## Al3Ga5Si4O20 in P1, No. 1
HISS results
remark: doubtful: it includes the strain energy of another functional's geometry
mixing enthalpy with respect to Pnnm Al2SiO5 and Pnnm Ga2SiO5: 3.622 meV atom⁻¹